DFT results

Measurements on Ba3Ga3N5 (C2/c) find a density of 6.004 g/cm³ (monoclinic, calculated from X-ray cell). Ba3Ga3N5 in C2/c was studied in r²SCAN+rVV10, where its ρ equals 6.07 g/cm3, its signed distance to the hull of all other phases (positive above) equals 12 meV per atom and its cohesive energy equals 4.38 eV/atom.